DFT results

InGa4N5 (space group R3m), -1.5% biaxial strain in the (0001) plane by GFN1-xTB (tight binding) -> cell volume per atom 13.4 A^3/atom
GaAlO3 (space group R3c) by GGA-PBE -> cell volume per atom 9.4 A^3/atom